Calculated properties

Calculations on dissociative electron ionisation of isolated MnOCl$_2$ to MnOCl⁺ + Cl + 2e⁻ (cation rearranged) with CCSD(T)//ωB97X-D3(BJ) (remark: not checked against measurements; some of this molecule's thresholds have a large triples correction; spin-contaminated; a ground state's spin is unsure) yield a 0 K thermochemical threshold energy of 12.91 eV.
With PBE0-D3(BJ)//ωB97X-D3(BJ), we obtain for the electron-induced dipolar dissociation of gaseous SnClBr$_3$ into Cl⁻ and SnBr$_3$⁺ (remark: not checked against measurements) a 0 K thermochemical threshold energy of 8.14 eV.
With B2GP-PLYP-D3(BJ)//ωB97X-D3(BJ), we obtain for the gas-phase dissociative electron attachment e⁻ + SiF3Cl → SiF2Cl + F⁻ (remark: not checked against measurements) a 0 K thermochemical threshold energy of 3.47 eV.
Calculations on the gas-phase dissociative ionization e⁻ + SiF4(PMe3) → SiF4 + PMe3⁺ + 2 e⁻ with ωB97M-V//ωB97X-D3(BJ) (remark: not checked against measurements) yield a 0 K thermochemical threshold energy of 7.99 eV.
Calculations on the gas-phase dissociative electron attachment e⁻ + PdCp(NH2) → PdCp⁻ (rearranged) + NH2 with ωB97M-V//ωB97X-D3(BJ) (remark: not checked against measurements) yield a 0 K thermochemical threshold energy of 0.86 eV.
Calculations on the gas-phase dissociative electron attachment e⁻ + MoOCl(NH2) → MoOCl⁻ + NH2 with B2GP-PLYP-D3(BJ)//ωB97X-D3(BJ) (remark: not checked against measurements; a ground state's spin is unsure) yield a 0 K thermochemical threshold energy of 2.29 eV.
With ωB97M-V//ωB97X-D3(BJ), we obtain for the gas-phase dissociative ionization e⁻ + WCl5(NCO) → WCl5 + NCO⁺ + 2 e⁻ (remark: not checked against measurements; far from the other functionals) a 0 K thermochemical threshold energy of 14.00 eV.
Calculations on the gas-phase electron-impact dissociative ionization SiFClI2 + e⁻ → Cl⁺ + SiFI2 + 2e⁻ with CCSD(T)//ωB97X-D3(BJ) (remark: not checked against measurements) yield a 0 K thermochemical threshold energy of 17.43 eV.
Calculations on the process HCl(g) + e⁻ → Cl(g) + H⁺(g) + 2e⁻ with PBE0-D3(BJ)//ωB97X-D3(BJ) (remark: not checked against measurements) yield a 0 K thermochemical threshold energy of 17.94 eV.
Calculations on the gas-phase ion-pair formation e⁻ + Ti(NH2)3(NMe2) → Ti(NH2)3⁺ + NMe2⁻ + e⁻ with r²SCAN-D4//ωB97X-D3(BJ) (remark: not checked against measurements) yield a 0 K thermochemical threshold energy of 8.97 eV.
With B2GP-PLYP-D3(BJ)//ωB97X-D3(BJ), we obtain for the gas-phase dissociative electron attachment e⁻ + SiCl(OMe) → SiCl + OCH3⁻ (remark: not checked against measurements) a 0 K thermochemical threshold energy of 3.30 eV.
Calculations on the gas-phase dissociative electron attachment e⁻ + Mo(NtBu)(NMe2) → Mo(NMe2)⁻ + NtBu with B2GP-PLYP-D3(BJ)//ωB97X-D3(BJ) (remark: not checked against measurements; spin-contaminated) yield a 0 K thermochemical threshold energy of 4.56 eV.